Simulation summary

With DFT (r2SCAN), we obtain for the (201) face of InNi$_{2}$Zr$_{2}$ in P4/mbm, #127 (spin-restricted) a WF of 3.91 eV. With DFT (r2SCAN), we obtain for the (001) face of SnHfSc in P4/nmm, #129 a WF of 3.55 eV. Calculations on the (11$\bar{2}$0) face of GaTi$_{2}$ in P6$_{3}$/mmc, #194 with DFT (r2SCAN) yield a WF of 4.28 eV. With DFT (r2SCAN), we obtain for the (0001) face of PdTc$_{2}$Ti$_{3}$ in P$\bar{3}$m1, #164 a WF of 4.01 eV. With r2SCAN+rVV10, we obtain for the (110) surface of Sc2AgAl in P4/mmm a WF of 3.79 eV. Calculations on the (10$\bar{1}$4) face of Zn$_{6}$Nb$_{7}$ in R$\bar{3}$m, #166 with DFT (r2SCAN) yield a WF of 4.10 eV. Calculations on the (103) surface of ScCo2Si2 in I4/mmm (no spin) with DFT (r2SCAN) yield a WF of 4.47 eV. With DFT (r2SCAN), we obtain for the (20-1) surface of Ca2MgCu2 in C2/c a WF of 3.12 eV.